Calculated properties

crystal & system & theory & remark & E_B(Pt 4f7/2) (E_F = 0, calibrated to one experimental line) [eV] & ΔBE(Pt 4f7/2) vs. the substrate peak [eV] \\
\hline
Pt(111) (clean surface) & surface Pt atom (bonded to 9 Pt, and to O of the adsorbate; level with the adsorbate-free surface's top heavy atom; one of 2 alike) beside the adsorbed product of the step OMe* → O* + CH3* (earlier: OMe is adsorbed alone), θ = 0.94 nm⁻² & RPBE ΔSCF on r²SCAN+rVV10 geometries & the program warned about the relaxation's electronic state; the product may have lower forms & 71.27 & 0.20 \\